Computed values

1. cubic diamond (carbon), substitutional In, charge +1, spin 1, about C3v symmetry: DD-PBE0 on HSE06 geometries (remark: such values missed their lab check; not corrected for spin contamination) axial ZFS D_SS from the spin-spin interaction alone 1658 MHz, absolute value of the rhombic ZFS parameter E (spin-spin part) 0.00 MHz
2. 4H-carborundum (P6_3mc), complex formed by Mg on the Si site and Ga on the Si site, 4H polytype, charge 0, spin 3/2, on the hexagonal site of Si and the quasi-cubic site of Si, about Cs symmetry: PBEsol on HSE06 geometries (remark: such values missed their lab check; not corrected for spin contamination; values under 150 MHz may be the supercell's) axial ZFS D_SS from the spin-spin interaction alone -258 MHz, absolute value of the rhombic ZFS parameter E (spin-spin part) 19 MHz
3. wurtzite AlN (P63mc), Na on Al's site, charge +2, spin 1, about C3v symmetry: r2SCAN on HSE06 geometries (remark: such values missed their lab check; the ground state is unsure; may be spin-contaminated; not corrected for spin contamination) axial ZFS D_SS from the spin-spin interaction alone 4509 MHz, absolute value of the rhombic ZFS parameter E (spin-spin part) 0.00 MHz
4. β-Ga2O3 (C2/m), Li on Ga's site next to N on O's site, charge +1, spin 1, on the Ga site with 4 O at a mean 1.84 Å and the O site with 3 Ga at a mean 1.91 Å, about C1 symmetry: r2SCAN on HSE06 geometries (remark: such values missed their lab check; not corrected for spin contamination) axial ZFS D_SS from the spin-spin interaction alone 40670 MHz, absolute value of the rhombic ZFS parameter E (spin-spin part) 226 MHz